Simulation summary

Task: estimate the r2SCAN + spin-orbit coupling result for K2SrPbO4 [P2/m].
Answer: hole-band spin splitting 0.00 meV, k-linear spin-splitting coefficient of the valence band 0.00 eV Å, conduction-electron spin splitting 0.00 meV and spin-splitting coefficient α for conduction electrons 0.00 eV Å

Q: What does HSE give for K2BaZn2O4 [C2/m]?
A: The computed smallest direct gap is 3.50 eV and the computed fundamental gap including spin–orbit effects is 3.35 eV.

Q: What does r2SCAN+rVV10 give for Ba2Au2Bi [Immm]?
A: The lightness in the CIE L*a*b* color space is 76, the CIELAB a* is -2, the b* value is -2 and the colour coordinate C* (CIELAB) is 3.

Q: What does r2SCAN+rVV10 shifted to the HSE06 gap give for BaCa2SbP [P4mm]?
A: The computed blueshift of the absorption onset from the bandgap is 0.13 eV, the E_onset (direct absorption, α = 10/μm) is 2.57 eV, the direct-transition absorption coefficient α(589 nm) is 0.00 per μm and the ideal PCE at 0.5 μm absorber thickness (direct transitions only) is 15.0 %.